Calculated properties

Formula & System & Functional & Remark & Electronic energy change of the reaction, ΔE [eV] & Reaction free energy at 200 °C with each gas at 1 bar [eV] & Reaction free energy at 300 °C with each gas at 1 bar [eV] & Reaction free energy at 400 °C with each gas at 1 bar [eV] \\
\hline
reaction Mo(acac)3(g) + 4 chd(g) → Mo(s) + 7/2 cyclo[CH2CH2CH2CH2CHCH](g) + 3 CH3CCC(CH3)O(g) + 3 CO(g) & acac: acetylacetonate, chd: 1,3-cyclohexadiene & r2SCAN+rVV10//rev-vdW-DF2 & this method missed its lab check, putting depositions too far uphill & 8.07 & 3.72 & 2.88 & 2.04 \\